First-principles data

* Mo substituting for Al at the Σ5 (310)[001] symmetric tilt grain boundary in RhAl with the CsCl structure, one solute per 0.84 nm² of boundary area: PBEsol (remark: not checked against measurements) E_seg at the most stable segregation site, relative to a substitutional site in bulk RhAl (negative if bound) -1.40 eV
* Rh_Al at the RhAl(110)/α-quartz SiO2(0001) coincidence interface with O-terminated SiO2, substituting on the most compressed Al site, one antisite atom per 1.25 nm², matched at 10:6 surface cells, rotated by 0°, SiO2 strained by 0.9% and -1.1%: r²SCAN (remark: not checked against measurements; an idealized interface, with no sites tried inside the SiO2; the partner has distorted) segregation energy relative to a substitutional site in bulk RhAl (negative = favorable segregation) 2.67 eV